Compound	Space group	Case	Theory	Remark	a_iso(⁷³Ge) [MHz]	Uniaxial part (A∥ − A_iso)/2 of the Ge-73 hyperfine tensor [MHz]
diamond-cubic germanium	-	Hg on a lattice site (Hg_Ge), at the measured lattice, charge 0, spin 1, about C3v symmetry, nucleus: Ge with 3 Ge at 2.43 Å and 1 Hg at 2.50 Å, 2.5 Å from the atom with the most spin	HSE06	the ground state is unsure; probably depends on the cell's size; sensitive to the k-mesh; rough, as it's sensitive to the k-mesh; the isotropic part lacks core polarization	5.79	0.24
rutile GeO2	P42/mnm	Ru on Ge's site, charge +1, spin 3/2, about D2h symmetry, nucleus: Ge with 6 O at 1.87 to 1.95 Å, 3.48 Å from the atom with the most spin, mean of 4 alike	HSE06	the isotropic part lacks core polarization	-0.49	-0.12